First-principles data

the reaction H2O* + Cl* → HCl* + OH* on Si-terminated TaSi2(10-12) | RPBE//rev-vdW-DF2 | activation energy Ea (reference: reactants adsorbed separately) 0.44 eV
gaseous PMe2(OSiMe3)⁺, doublet, cation of: dimethyl(trimethylsiloxy)phosphine | ωB97X-D3(BJ) | ZPE correction 5.247 eV
H interstitial in amorphous InGaZnO4, defect charge 0, H lying 2.26 Å from the closest O and bound to Zn at 1.73 and 1.76 Å and to In at 2.35 Å | r2SCAN (remark: a learned potential made the glass) | net charge on H by Bader partitioning -0.22 e
hcp Ru (P63/mmc), Mg migration by the vacancy mechanism, path: the lowest for long-range travel, on Ru's site, paired with a vacancy of Ru | RPBE | E_mig 2.16 eV
isolated Ru adatom on one Pd layer pseudomorphic with Cu(111) | r2SCAN+rVV10 (remark: a lower site may have been missed; the adatom is metastable, as it's lower once it enters or rearranges the surface; the adatom is partly embedded, or the surface buckles under it; the added element's arrangement is assumed) | shortest interatomic distance to Pd at the equilibrium adsorption site (lowest in energy) 2.48 angstrom | height above the topmost atom of the clean surface at the most stable adsorption site 2.10 angstrom | atoms-in-molecules (AIM) charge at the lowest-energy site 0.38 e | magnitude of the adatom's Hirshfeld magnetic moment (spin only) at the lowest-energy site 2.90 Bohr magnetons
amorphous In-Ga-Zn oxide (In:Ga:Zn = 10:1:1), O atom (bonded to 4 In at 2.10 to 2.29 Å), defect-free, quenched sample 2 | LAK on r2SCAN geometries (remark: such values missed their lab check; a learned potential made the glass) | NQCC C_Q for ¹⁷O -1.83 MHz
ZB AlN containing 16.7% magnesium and 16.7% zirconium (cation basis), cell and ions relaxed to zero stress, single Al32Mg8Zr8N48 SQS cell | LDA (remark: not checked against measurements) | a lattice parameter 4.491 angstrom
gas-phase reaction Zr(MeCp)(OiPr)3 → Zr(MeCp)(OH)(OiPr)2 + propene | ωB97M-V//PBE0-D3(BJ) (remark: not checked against measurements) | enthalpy of activation at 298 K (one step) 264.2 kJ/mol | activation Gibbs energy ΔG‡ at 298 K and 1 bar for a single step 262 kJ/mol | activation Gibbs energy ΔG‡ at 500 K and 1 bar for a single step 261 kJ/mol | activation Gibbs energy ΔG‡ at 700 K and 1 bar for a single step 260 kJ/mol
gas-phase dissociative electron attachment e⁻ + AlH(iPr) → AlH + iPr⁻ | r2SCAN-D4//ωB97X-D3(BJ) (remark: not checked against measurements) | reaction threshold energy from thermochemistry at 0 K 2.03 eV
the Σ67 (972)[-111] symmetric tilt grain boundary in fcc Rh | PBEsol (remark: not checked against measurements) | work of separation 4.16 J/m2
COS on the bare TiN(100) surface, adsorbed as the whole molecule, 0.86 per square nanometre | vdW-DF2 | shortest O_ads–Ti_surf bond distance 2.14 angstrom
t-phase (P42/nmc) ZrO2 with La and Si dopants on 6.25% and 3.12% of the cation sites and compensating vacancies on 1.56% of the O sublattice, cell and ions relaxed to zero stress, single Zr29La2SiO63 SQS cell | PBEsol (remark: the same calculation in r2SCAN+rVV10 missed its lab check) | tr(ε^S)/3 (static, relative) 37.7 | lowest principal static dielectric constant at constant strain 23.4 | intermediate principal static dielectric constant at constant strain 44.6 | largest eigenvalue of the static dielectric tensor at fixed strain 45.1
the aqueous cleavage of the Si-O bond of SiF3-OSi(OH)3 (a cluster model of SiO2) by OH⁻ with N(CH3)4⁺, 3 further explicit waters, etchant at 1 mol/L, its parts already together, an alternative to the lowest path found, associative path | ωB97M-V/SMD//B3LYP-D4 (remark: this method missed its lab check) | Gibbs free energy barrier at 25 °C (largest rise from the reactants or any preceding minimum) 70.6 kJ/mol
amorphous SiO2 surface model (OH coverage = 4.1 nm⁻²), band of the bend of OH bonded to Hf and Si (mixed with the Si-O stretch of O bonded to Hf and Si; the higher in wavenumber of 2 such; one mode per cell) at the reacting site before the step O-H* + (O)2HfCl2* → (O)3HfCl* + HCl (earlier: HfCl4 binds at O-H and loses Cl as HCl, then the grafted group loses Cl as HCl to another O-H), supercell cross-section 1.5 nm² | r2SCAN+rVV10 (remark: one small patch, and a learned potential made the glass) | proportion of the band due to the named motion 55 %
ordered Hf0.5Zr0.5O2 (Pc), pair made of C at the O position and C at the O position, polar orthorhombic phase, Hf and Zr in alternate (001) planes, charge -2, on the O site with 2 Hf at 2.12 to 2.24 Å and 2 Zr at 2.15 to 2.26 Å and the O site with 2 Zr at 2.03 to 2.16 Å and 1 Hf at 2.13 Å, atom: C with 1 C at 1.52 Å, 2 Hf at 2.15 to 2.24 Å and 2 Zr at 2.16 to 2.29 Å, part of the defect | r2SCAN ΔSCF (remark: such values missed their lab check) | ΔEB(C 1s) relative to C_O (q = -2) 1.61 eV | C 1s BE shift due to initial-state effects, relative to the C-on-O defect at q = -2 1.47 eV | core-hole screening contribution to the C 1s binding-energy shift with respect to substitutional C_O with charge -2 0.14 eV
SrNi2Sb2 (I4/mmm), r2SCAN-relaxed structure | HSE06 | G/A (ballistic) across (001) 0.560 ×10¹⁵ S/m² | G/A (ballistic) across (100) 0.499 ×10¹⁵ S/m² | G/A (ballistic) across (110) 0.485 ×10¹⁵ S/m² | G/A (ballistic) across (101) 0.516 ×10¹⁵ S/m² | G/A (ballistic) across (111) 0.497 ×10¹⁵ S/m²